First-principles data

DFT (LDA) run on ordered Sc2In0.5Al0.25Ga0.25 (Imm2, orthorhombic) (remark: doubtful: it includes the strain energy of another functional's geometry) finished: formation energy referenced to the P-6m2 phases of Sc4InAl and Sc4InGa = -2.366 meV per atom